DFT results

Formula & System & Functional & Remark & Result \\
\hline
otherwise clean Si(001)-2×1, strained by +3.0% in its plane & reaction SiH2* → SiH* + H* (decomposition of an adsorbed fragment; the group's H moves to a surface Si atom that is two bonds from its site) bridging the two atoms of one dimer (Si and Si), 2.51 nm² cell & transition-state theory on RPBE//r2SCAN+rVV10 & r2SCAN+rVV10 missed its lab check on barriers; a bare dimer is flat rather than buckled in some state; on this stretched face a flat dimer may be lower; the path was followed in a higher electronic state & lg(k/s⁻¹) at 400 °C 4.8; lg(k/s⁻¹) at 600 °C 6.7; lg(k/s⁻¹) at 800 °C 7.9; lg(k/s⁻¹) at 1000 °C 8.7 \\
adsorbate-free Si(001)-(2×1) & reaction C2H2(g) → C2H2* (addition to dangling bonds; one C atom bonds to each site) at neighbouring atoms of two dimers in one row (bare Ge and bare Ge), 2.36 nm² cell & transition-state theory on rev-vdW-DF2//r2SCAN+rVV10 & r2SCAN+rVV10 missed its lab check on barriers; a state with two lone dangling bonds may have a lower, spin-polarized form & log10[k(800 °C)/s⁻¹], starting from the adsorbed state 11.1; log10[k(1000 °C)/s⁻¹], starting from the adsorbed state 11.2 \\
non-crystalline SiO$_2$ carrying 4.1 Si-CH$_3$ moieties per nm² & etch step (*O)3Si(CH3) + HF(g) + HF(g) → (*O)3SiF + CH4(g) + HF(g) (HF replacing CH3, with a second HF as the proton's relay), at the Si that starts bonded to O at 1.62, O at 1.64, O at 1.67 and C at 1.85 Å, whose 1.85 Å bond breaks, 1.45 nm² cell & transition-state theory on rev-vdW-DF2//r2SCAN+rVV10 & r2SCAN+rVV10 missed its lab check on barriers; may include the release of crowding strain; one patch of a glass that a learned potential made; one site of one small amorphous model & log base 10 of the per-second reaction rate constant of the adsorbed species at 25 °C -24.1; log base 10 of the per-second reaction rate constant of the adsorbed species at 250 °C -9.0; log base 10 of the per-second reaction rate constant of the adsorbed species at 600 °C -1.0 \\
Ge(110) surface with each topmost Ge atom bonded to one H atom & etch step (*Ge)(*GeH)2GeH + HF(g) + H2O(g) → (*Ge)(*GeH)GeHF + *GeH2 + H2O(g) (HF breaking the Ge-Ge chain bond, with H2O as the proton's relay), 1.36 nm² cell & transition-state theory on RPBE//r2SCAN+rVV10 & r2SCAN+rVV10 missed its lab check on barriers; a lower path may exist & log base 10 of the per-second reaction rate constant of the adsorbed species at 25 °C -27.9 \\
Si(001) 2×1 surface, H-terminated away from the reaction site, with one P atom in the nearest top-layer site of the same kind not bonded to the reaction site & reaction SiHCl3(g) → SiHCl2* + Cl* (dissociative adsorption) at the two atoms of one dimer (bare Si and bare Si), no H on P, 2.36 nm² cell & transition-state theory on HSE06-D3(BJ)//r2SCAN+rVV10 & r2SCAN+rVV10 missed its lab check on barriers & log10[k(800 °C)/s⁻¹], starting from the adsorbed state 11.2; log10[k(1000 °C)/s⁻¹], starting from the adsorbed state 11.3 \\
β-Si$_3$N$_4$(0001) with mixed NH$_2$ (6.0 per nm²) and NH (6.0 per nm²) termination & reaction N-AlMe2* + NH3 → N-AlMe(NH2)* + CH4 (co-reactant's ligand exchange; following N-H* + AlMe3 → N-AlMe2* + CH4; the grafted Al is bonded to one N and two NH2 of the surface), 1.50 nm² cell & transition-state theory on ωB97M-V//r2SCAN+rVV10 & r2SCAN+rVV10 missed its lab check on barriers & log10[k(300 °C)/s⁻¹], starting from the adsorbed state -3.0; log10[k(400 °C)/s⁻¹], starting from the adsorbed state -0.8 \\